Simulation summary

Within r2SCAN, potassium bromoplatinate (I4/m, tetragonal) is found to have a pressure derivative of the average refractive index (dn/dP) of 97.78 10⁻³ per GPa, a maximum stress-optic coefficient of 91.06 per TPa, a largest longitudinal-mode acousto-optic figure of merit of 460.92 10⁻¹⁵ s³/kg and a largest Brillouin scattering figure of merit n⁷p²/ρv of 2896.8 10⁻⁹ m² s/kg.

Within r2SCAN, the ruthenium tin carbide Ru₃SnC (Pm3̄m, cubic) is found to have an average volume per atom of 13 Å³ per atom.

Within an independent-particle absorption spectrum (r²SCAN+D4, shifted to HSE06's gap), niobium oxide dibromide (C2, monoclinic) (gap: HSE06, wavelength: 435, thickness: 500) is found to have a calculated offset of the absorption edge above Eg of 0.31 eV, an absorption coefficient at 435 nm of 1.07 per μm and a photovoltaic efficiency limit for an absorber thickness of 500 nm of 12.0 %.

SrMgNiH4 (P213) was studied in HSE06, where its calculated Eg^dir equals 2.93 eV.